A neutral N interstitial in ZrTiN (C2/m) (36-atom cell, from the pure elements) was studied in HSE06 hybrid DFT (remark: doubtful: it includes the strain energy of another functional's geometry), where its energy of formation equals -3.66 eV.
K<sub>2</sub>Ag<sub>2</sub>GeS<sub>4</sub> (Fddd, no. 70) was studied in HSE06 hybrid DFT, where its computed band-gap energy equals 2.83 eV.
Within MACE-MPA-0 (machine-learned potential), CaPtAl (P4/nmm, no. 129) is found to have a lowest optical phonon frequency at Γ (imaginary shown as negative) of 81.64 cm-1.
Within HSE06 hybrid DFT, the HfAsP (100) surface (P4/nmm, no. 129) (7.2 Å thick film) (remark: doubtful) is found to have a density of states N(E) averaged over approximately E<sub>F</sub> ± 0.2 eV of 0.371 states/eV per atom.
A neutral nitrogen interstitial defect (N<sub>i</sub>) in TaNb<sub>6</sub>In (Pm-3, no. 200) (pure-element reservoirs, 32-atom supercell) was studied in r2SCAN meta-GGA, where its energy of formation equals -1.40 eV.
A titanium-for-scandium substitution (TiSc) (8-fold site) in Sc<sub>5</sub>Ge<sub>3</sub> (P6<sub>3</sub>/mcm, no. 193) (1/20 substitution) was studied in r2SCAN meta-GGA, where its a-axis lattice constant equals 7.920 Å, its c equals 5.856 Å, its mean dopant–neighbour distance over the 8 closest atoms equals 2.817 Å and its relative variation of the volume per atom equals -1.180 %.
Within DFT (PBEsol), the Y<sub>2</sub>AuP<sub>2</sub>O (110) surface (C2/m, no. 12) (3.8 Å thick film) is found to have a surface formation energy of 1.05 J m-2.
The (100) surface of Hf2Ni2Sn (P42/mnm) (14.0 Å film) was studied in HSE03 (remark: doubtful: it includes the strain energy of another functional's geometry), where its surface formation energy equals 2.01 J m-2.
Within DFT (PBEsol), the ordered SnAs<sub>0.8</sub>P<sub>0.2</sub> (001) surface (I4/mmm, no. 139) (14.2 Å thick film) is found to have a surface formation energy of 0.44 J m-2.
Within rMS-RPBEl, Pt<sub>2</sub>Zn<sub>3</sub>Sn<sub>2</sub> (P6<sub>3</sub>/mmc, no. 194) is found to have a density of states N(E) averaged over approximately E<sub>F</sub> ± 0.4 eV of 0.269 states/eV per atom.
Ag2TeI4 (I4/m) was studied in r2SCAN meta-GGA, where its average volume per atom equals 37.3 A^3/atom.
Within DFT (PBEsol), the UPt (001) surface (Cmcm, no. 63) (7.9 Å thick film) is found to have an average nearest-neighbor distance ⟨d<sub>NN</sub>⟩ of 2.613 Å, a vertical distance between the film's topmost and bottommost nuclei of 5.891 Å and a minimum nearest-neighbour distance of 2.601 Å.